First-principles data

We ran a collision-limit estimate on r2SCAN-D4//PBE0-D3(BJ) on the gas-phase reaction Ti(CH2SiMe3)Cl3 → TiCl3 + CH2SiMe3 (remark: not checked against measurements) and found that its log10 of an upper bound on the high-pressure rate constant in s⁻¹ (200 °C) is -6.5, its log10 of an upper bound on the high-pressure rate constant in s⁻¹ (300 °C) is -1.9 and its log10 of an upper bound on the high-pressure rate constant in s⁻¹ (400 °C) is 1.3. We ran a collision-limit estimate on ωB97M(2)//PBE0-D3(BJ) on the gas-phase reaction Nb(O)Et3 → Nb(O)Et2 + Et (remark: not checked against measurements) and found that its log10 of an upper bound on the high-pressure rate constant in s⁻¹ (200 °C) is -10.5, its log10 of an upper bound on the high-pressure rate constant in s⁻¹ (300 °C) is -5.4 and its log10 of an upper bound on the high-pressure rate constant in s⁻¹ (400 °C) is -1.8. When the gas-phase reaction YCp3(SMe2) → YCp3 + Me2S is calculated with a collision-limit estimate on ωB97M-V//PBE0-D3(BJ) (remark: not checked against measurements), the log10 of an upper bound on the high-pressure rate constant in s⁻¹ (200 °C) is 10.9, the log10 of an upper bound on the high-pressure rate constant in s⁻¹ (300 °C) is 12.1 and the log10 of an upper bound on the high-pressure rate constant in s⁻¹ (400 °C) is 13.0. When the gas-phase reaction Ti(nBu)(NMe2)3 → Ti(NMe2)3 + nBu is calculated with a collision-limit estimate on ωB97M-V//PBE0-D3(BJ) (remark: not checked against measurements), the log10 of an upper bound on the high-pressure rate constant in s⁻¹ (200 °C) is -7.0, the log10 of an upper bound on the high-pressure rate constant in s⁻¹ (300 °C) is -2.2 and the log10 of an upper bound on the high-pressure rate constant in s⁻¹ (400 °C) is 1.1. When the gas-phase reaction TiCp2(NEtMe)2 → TiCp2(NEtMe) + NEtMe is calculated with a collision-limit estimate on ωB97M-V//PBE0-D3(BJ) (remark: not checked against measurements), the log10 of an upper bound on the high-pressure rate constant in s⁻¹ (200 °C) is 3.6, the log10 of an upper bound on the high-pressure rate constant in s⁻¹ (300 °C) is 6.6 and the log10 of an upper bound on the high-pressure rate constant in s⁻¹ (400 °C) is 8.8. When the gas-phase reaction Ir(allyl)(cod) → Ir(allyl) + cod (cod: 1,5-cyclooctadiene) is calculated with a collision-limit estimate on ωB97M-V//PBE0-D3(BJ) (remark: not checked against measurements), the log10 of an upper bound on the high-pressure rate constant in s⁻¹ (200 °C) is -21.4, the log10 of an upper bound on the high-pressure rate constant in s⁻¹ (300 °C) is -14.2 and the log10 of an upper bound on the high-pressure rate constant in s⁻¹ (400 °C) is -9.1. When the gas-phase reaction Hf(SiH3)(NMe2)3 → Hf(SiH3)(NMe2)2 + NMe2 is calculated with a collision-limit estimate on PBE0-D3(BJ) (remark: not checked against measurements), the log10 of an upper bound on the high-pressure rate constant in s⁻¹ (200 °C) is -23.6, the log10 of an upper bound on the high-pressure rate constant in s⁻¹ (300 °C) is -15.9 and the log10 of an upper bound on the high-pressure rate constant in s⁻¹ (400 °C) is -10.5. We ran a collision-limit estimate on ωB97M-V//PBE0-D3(BJ) on the gas-phase reaction InCl2(O2CH) → InCl2 + O2CH (remark: not checked against measurements) and found that its log10 of an upper bound on the high-pressure rate constant in s⁻¹ (200 °C) is -24.7, its log10 of an upper bound on the high-pressure rate constant in s⁻¹ (300 °C) is -16.9 and its log10 of an upper bound on the high-pressure rate constant in s⁻¹ (400 °C) is -11.5. We ran a collision-limit estimate on r2SCAN-D4//PBE0-D3(BJ) on the gas-phase reaction SbH2(OH) → SbH2 + OH (remark: not checked against measurements) and found that its log10 of an upper bound on the high-pressure rate constant in s⁻¹ (200 °C) is -16.5, its log10 of an upper bound on the high-pressure rate constant in s⁻¹ (300 °C) is -10.6 and its log10 of an upper bound on the high-pressure rate constant in s⁻¹ (400 °C) is -6.4. We ran a collision-limit estimate on PBE0-D3(BJ) on the gas-phase reaction MgHCl → MgCl + H (remark: not checked against measurements) and found that its log10 of an upper bound on the high-pressure rate constant in s⁻¹ (200 °C) is -13.7, its log10 of an upper bound on the high-pressure rate constant in s⁻¹ (300 °C) is -8.5 and its log10 of an upper bound on the high-pressure rate constant in s⁻¹ (400 °C) is -4.8. When the gas-phase reaction SeCl(NEtMe) → SeCl + NEtMe is calculated with a collision-limit estimate on r2SCAN-D4//PBE0-D3(BJ) (remark: not checked against measurements), the log10 of an upper bound on the high-pressure rate constant in s⁻¹ (200 °C) is -5.0, the log10 of an upper bound on the high-pressure rate constant in s⁻¹ (300 °C) is -0.8 and the log10 of an upper bound on the high-pressure rate constant in s⁻¹ (400 °C) is 2.0. We ran a collision-limit estimate on ωB97M-V//PBE0-D3(BJ) on the gas-phase reaction GaMeF2 → GaMeF + F (remark: not checked against measurements) and found that its log10 of an upper bound on the high-pressure rate constant in s⁻¹ (200 °C) is -41.3, its log10 of an upper bound on the high-pressure rate constant in s⁻¹ (300 °C) is -31.1 and its log10 of an upper bound on the high-pressure rate constant in s⁻¹ (400 °C) is -23.9.